DFT results

Compound  Symmetry  Case  Theory  Remark  Result
(100) B2 ScRh surface  -  Rh termination above Sc  r2SCAN meta-GGA  -  work function 3.95 eV
SrRuO3  I4/mcm  dilute Pt solute  r2SCAN meta-GGA  it replaces Ru  heat of solution at saturation 1.05 eV; change of volume 2.2 Å³ per solute atom